{"compound": "Sn3SeS5", "space_group": "R3, #146", "method": "HSE06+D3(BJ)", "remark": "without LO-TO splitting", "top optical phonon [cm⁻¹]": 346}
{"compound": "Cu3Au-type Pt3Zr", "method": "EAM (force field)", "remark": "without LO-TO splitting", "top optical phonon [cm⁻¹]": 178}
{"compound": "ordered In0.8Ga0.2As0.8Sb0.2", "space_group": "R3m, #160", "method": "PET-OMat-S (machine-learned potential)", "remark": "without LO-TO splitting", "top optical phonon [cm⁻¹]": 230}
{"compound": "B4N2PAs", "space_group": "P3m1, #156", "system": "+2.25% shear deformation between [11-20] and [0001]", "method": "HSE06 hybrid DFT", "remark": "without LO-TO splitting", "top optical phonon [cm⁻¹]": 1064}